First-principles data

With HSE, we obtain for Ca2CuIn [P4/mmm] a calculated band gap Eg of 0.00 eV.
With v2-sregTM, we obtain for Sc2GaAlN4 [P3m1] a hole eff. mass (directional harmonic avg.) of 3.542 m0.
With r2SCAN+rVV10+SOC, we obtain for Ti2CuGe [P4/mmm] (+0.5% biaxial strain in the (001) plane) a volume of 14.6 A^3/atom.
With r²SCAN, we obtain for RhCu4Al5 [P4/m] a volume of 13.0 A^3/atom.